## zincblende Si$_{0.5}$Ge$_{0.5}$, H interstitial neighboring a vacancy on the Si sublattice, an ordered alloy, charge -1, spin 1, about C3v symmetry, nucleus: Ge with 4 Si at 2.40 to 2.42 Å, 4.09 Å from the atom with the most spin, mean of 6 alike
r2SCAN on HSE06 geometries results
remark: the isotropic part lacks core polarization
isotropic ⁷³Ge hyperfine coupling a: -5.00 MHz
axial ⁷³Ge hyperfine coupling b (A∥ = a + 2b): -0.95 MHz

## germanium, divacancy (V2), at the measured lattice, charge -1, spin 1/2, about Cs symmetry, nucleus: Ge with 3 Ge at 2.48 to 2.50 Å, 3.42 Å from the atom with the most spin
DD-PBE0 on HSE06 geometries results
remark: this charge is never the stable one; may be spin-contaminated; the isotropic part lacks core polarization
isotropic ⁷³Ge hyperfine coupling a: -13.1 MHz
axial ⁷³Ge hyperfine coupling b (A∥ = a + 2b): -0.56 MHz

## quartz-type germanium(IV) oxide, B at the Ge position, charge +1, spin 1, about C1 symmetry, nucleus: Ge with 4 O at 1.73 to 1.81 Å, 3.35 Å from the atom with the most spin
r2SCAN on HSE06 geometries results
remark: a lower, rearranged state exists; the isotropic part lacks core polarization
isotropic ⁷³Ge hyperfine coupling a: 5.91 MHz
axial ⁷³Ge hyperfine coupling b (A∥ = a + 2b): -0.07 MHz

## α-quartz silicon(IV) oxide (space group P3$_2$21), Ge at the Si position neighboring C at the O position, charge -1, spin 1/2, about C1 symmetry, nucleus: Ge with 3 O at 1.78 Å and 1 C at 1.82 Å, part of the defect, 1.82 Å from the atom with the most spin
HSE06 hybrid DFT results
remark: the isotropic part lacks core polarization
isotropic ⁷³Ge hyperfine coupling a: 29.4 MHz
axial ⁷³Ge hyperfine coupling b (A∥ = a + 2b): -1.92 MHz

## elemental silicon, substitutional Zn neighboring substitutional Ge, charge -1, spin 1/2, about Cs symmetry, nucleus: Ge with 3 Si at 2.38 to 2.39 Å and 1 Zn at 2.55 Å, part of the defect and with the most spin
r2SCAN on HSE06 geometries results
remark: sensitive to the k-mesh; the isotropic part lacks core polarization
isotropic ⁷³Ge hyperfine coupling a: -46.6 MHz
axial ⁷³Ge hyperfine coupling b (A∥ = a + 2b): -16.2 MHz